Simulation summary

- bare Ir(111), surface Ir atom (bonded to 9 Ir, and to Ti of the adsorbate; 0.1 Å above the adsorbate-free surface's top heavy atom) beside the adsorbed product of the step Ti(NMe2)4 → Ti(NMe2)3* + NMe2*, coverage 0.98 per nm²: r2SCAN ΔSCF on r2SCAN+rVV10 geometries (remark: its lab check passed, but had no case like this; the product may have lower forms) Ir 4f7/2 binding energy (referenced to the Fermi level, calibrated to one measured line) 60.41 eV, Ir 4f7/2 core-level shift with respect to the substrate line -0.40 eV, Ir 4f7/2 XPS shift due to initial-state effects, measured from the substrate's own peak -0.53 eV, final-state (screening) contribution to the Ir 4f7/2 binding energy shift from the substrate line 0.13 eV